{"compound": "NiCu5", "space_group": "P2/m", "system": "(001) surface, 6.2 Å film", "method": "DFT (PBEsol)", "DOS within ~0.2 eV of EF [states/eV per atom]": 0.540}
{"compound": "rhombohedral elemental antimony", "method": "DFT-LDA", "DOS within ~0.2 eV of EF [states/eV per atom]": 0.068}
{"compound": "Pt3Ti", "system": "(111)-oriented film, roughly 9 Å in thickness, outermost Pt sites occupied by Ni", "method": "DFT (PBE)", "DOS within ~0.2 eV of EF [states/eV per atom]": 0.613}
{"compound": "CuTh2", "system": "(101)-oriented film, roughly 9 Å in thickness, outermost Cu sites occupied by Ag", "method": "r2SCAN meta-GGA", "DOS within ~0.2 eV of EF [states/eV per atom]": 1.225}
{"compound": "NiPdFeMn", "space_group": "P4mm, #99", "system": "(110) surface plane, 5.7 Å thick", "method": "DFT (PBEsol)", "DOS within ~0.2 eV of EF [states/eV per atom]": 0.810, "spin polarization P close to the Fermi level [%]": -53.04, "maximum site-projected spin moment [Bohr magnetons]": 3.951}
{"compound": "In2NAs", "space_group": "P3m1", "method": "DFT (PBEsol)", "DOS within ~0.2 eV of EF [states/eV per atom]": 0.193, "average band velocity magnitude at EF [10⁵ m/s]": 3.851}
{"compound": "WTa2N3", "space_group": "P-62m, #189", "system": "(10-10) surface plane, 8.9 Å thick", "method": "DFT (PBEsol)", "DOS within ~0.2 eV of EF [states/eV per atom]": 0.441}
{"compound": "VBiC2", "space_group": "P3m1, #156", "method": "DFT-LDA", "DOS within ~0.2 eV of EF [states/eV per atom]": 0.490}
{"compound": "CuZrSi2", "space_group": "P4/nmm, #129", "system": "(100) surface plane, 7.4 Å thick", "method": "WC", "DOS within ~0.2 eV of EF [states/eV per atom]": 0.547}
{"compound": "Al2RhRu", "space_group": "P4/mmm, #123", "system": "(110) surface plane, 6.3 Å thick", "method": "DFT (PBEsol)", "remark": "doubtful", "DOS within ~0.2 eV of EF [states/eV per atom]": 0.790}
{"compound": "CoCuGa3", "space_group": "P3m1", "system": "(11-20) surface, 6.2 Å film", "method": "DFT (PBE)", "DOS within ~0.2 eV of EF [states/eV per atom]": 0.531}
{"compound": "InSc2", "system": "(10-10)-oriented film, thickness: approx. 9 Å", "method": "DFT (PBE)", "DOS within ~0.2 eV of EF [states/eV per atom]": 0.940}
{"compound": "NbTaHfC3", "space_group": "I4mm, #107", "system": "(110) surface plane, 4.5 Å thick", "method": "r2SCAN meta-GGA", "DOS within ~0.2 eV of EF [states/eV per atom]": 0.367}
{"compound": "Cu2Ag", "space_group": "P-3m1, #164", "system": "(10-10) surface plane, 4.7 Å thick", "method": "r2SCAN meta-GGA", "DOS within ~0.2 eV of EF [states/eV per atom]": 0.384}
{"compound": "Mo2WTa2", "space_group": "Cm, #8", "system": "(010) surface plane, 9.1 Å thick", "method": "DFT (PBE)", "DOS within ~0.2 eV of EF [states/eV per atom]": 0.870}
{"compound": "CrB-type YGe", "space_group": "Cmcm, #63", "system": "(010) surface plane, 10.8 Å thick", "method": "DFT (PBE)", "DOS within ~0.2 eV of EF [states/eV per atom]": 0.531}